First-principles data

Formula & System & Method & Remark & Log10 of the uptake rate on Ru(0001) over that on Ta2O5 (150 °C) & Log10 of the uptake rate on Ru(0001) over that on Ta2O5 (250 °C) & Log10 of the uptake rate on Ru(0001) over that on Ta2O5 (350 °C) \\
\hline
bare Ru(0001) surface relative to amorphous Ta$_2$O$_5$ with 4.7 OH nm⁻² & initial uptake of tricarbonyl(1,3-cyclohexadiene)ruthenium with no inhibitor, precursor partial pressure 10 Pa & transition-state theory on optB88-vdW//r2SCAN+rVV10 (no better than guessing on published processes) & r2SCAN+rVV10 missed its lab check on sticking probabilities; first steps on ideal surfaces, not a film's selectivity; one patch of a glass that a learned potential made; the slab has a lower form; this approach missed its lab check on selectivity; uptake on Ru(0001) may be too high; uptake on Ta2O5 may be too low & 9.7 & 9.0 & 8.4 \\